Simulation summary

With HSE06 ΔSCF on r2SCAN geometries, we obtain for a Zn atom (neighbours O at 1.98, 1.98 and 2.06 Å; H at 1.64 Å; nearest metal Zn at 2.88 Å; 1.64 Å from the defect) at an O vacancy holding two H (charge 0; as two H on metals; the missing O was bonded to 1 In and 3 Zn; nearest metals Zn at 2.1 Å, Zn at 2.1 Å, Zn at 2.3 Å, In at 2.3 Å and Zn at 3.2 Å) in amorphous In-Zn oxide (In:Zn = 1:3) (remark: not checked against measurements; a learned potential made the glass) a ΔEB(Zn 2p) with respect to the pristine-film Zn average of 0.34 eV.

Calculations on a Zn atom (neighbours O at 1.91, 1.98, 1.98 and 2.00 Å; nearest metal Zn at 2.80 Å) in a-InGaZnO (In:Ga:Zn = 4:2:3) (defect-free, melt-quenched sample 4) with HSE06 ΔSCF on r2SCAN geometries (remark: not checked against measurements; a learned potential made the glass) yield a ΔEB(Zn 2p) with respect to the pristine-film Zn average of 0.29 eV.

With r2SCAN ΔSCF, we obtain for a Zn atom (neighbours O at 1.84, 1.88 and 1.90 Å; nearest metal Zn at 2.79 Å; 2.88 Å from the defect) at interstitial H (charge +1; as a hydroxyl; nearest metals Zn at 2.3 Å, Ga at 2.5 Å, Zn at 2.5 Å, In at 2.6 Å and Zn at 2.9 Å) in a-InGaZnO (In:Ga:Zn = 1:1:4) (remark: not checked against measurements; a learned potential made the glass; includes a lasting rearrangement of the glass; without the cell's charged background, about 0.2 eV higher per unit of positive charge) a ΔEB(Zn 2p) with respect to the pristine-film Zn average of 0.84 eV.

With r2SCAN ΔSCF, we obtain for a Zn atom (neighbours O at 1.93, 1.98, 2.01 and 2.04 Å; nearest metal Zn at 3.02 Å; 3.02 Å from the defect) at interstitial H (charge +1; as a hydroxyl; nearest metals Ga at 2.4 Å, In at 2.4 Å, In at 2.7 Å, Zn at 2.8 Å and Zn at 3.0 Å) in a-InGaZnO (In:Ga:Zn = 2:1:2) (remark: not checked against measurements; a learned potential made the glass; without the cell's charged background, about 0.2 eV higher per unit of positive charge) a ΔEB(Zn 2p) with respect to the pristine-film Zn average of -0.06 eV.

With LAK ΔSCF on r2SCAN geometries, we obtain for a Zn atom (neighbours O at 1.94, 2.01 and 2.13 Å; H at 1.66 Å; nearest metal In at 3.02 Å; 1.48 Å from the defect) at an O vacancy holding one H (charge -1; as H on metal; the missing O was bonded to 1 In, 1 Ga and 1 Zn; nearest metals Zn at 1.5 Å, Ga at 2.0 Å, In at 2.8 Å, In at 3.2 Å and Ga at 3.3 Å) in amorphous InGaZnO₄ cooled from the melt at 270 K/ps (remark: not checked against measurements; a learned potential made the glass; it may ionize in a larger cell; metals trap two of the electrons, and in HSE06 such forms are almost never as stable as charge +1; without the cell's charged background, about 0.2 eV higher per unit of positive charge) a ΔEB(Zn 2p) with respect to the pristine-film Zn average of 0.15 eV.

With r2SCAN ΔSCF, we obtain for a Zn atom (neighbours O at 2.01, 2.04, 2.05, 2.19 and 2.33 Å; nearest metal Zn at 2.93 Å; 2.93 Å from the defect) at interstitial H (charge +1; as a hydroxyl; nearest metals Ga at 2.4 Å, Zn at 2.5 Å, Zn at 2.8 Å, Zn at 2.9 Å and Zn at 2.9 Å) in a-InGaZnO (In:Ga:Zn = 1:3:2) (remark: not checked against measurements; a learned potential made the glass; without the cell's charged background, about 0.2 eV higher per unit of positive charge) a ΔEB(Zn 2p) with respect to the pristine-film Zn average of 0.50 eV.

With HSE06 ΔSCF on r2SCAN geometries, we obtain for a Zn atom (neighbours O at 1.94, 2.04, 2.16 and 2.21 Å; H at 1.66 Å; nearest metal Zn at 2.90 Å; 1.66 Å from the defect) at interstitial H (charge -1; as H on metal; nearest metals Zn at 1.7 Å, In at 2.0 Å, Ga at 2.9 Å, Zn at 2.9 Å and Zn at 3.2 Å) in amorphous In-Ga-Zn oxide (In:Ga:Zn = 3:1:2) (remark: not checked against measurements; a learned potential made the glass; usually not the lowest form at this charge; without the cell's charged background, about 0.2 eV higher per unit of positive charge) a ΔEB(Zn 2p) with respect to the pristine-film Zn average of 0.21 eV.

Calculations on a Zn atom (with a share of the trapped electrons; neighbours O at 2.00, 2.01 and 2.06 Å; nearest metal Ga at 2.56 Å; 1.79 Å from the defect) at an O vacancy (charge 0; the missing O was bonded to 1 Ga and 3 Zn; nearest metals Zn at 1.5 Å, Ga at 1.7 Å, Zn at 1.8 Å, Zn at 2.5 Å and Ga at 3.3 Å) in amorphous ternary oxide containing gallium and zinc in a mole ratio of 1 to 1 with HSE06 ΔSCF on r2SCAN geometries (remark: not checked against measurements; a learned potential made the glass) yield a ΔEB(Zn 2p) with respect to the pristine-film Zn average of 0.26 eV.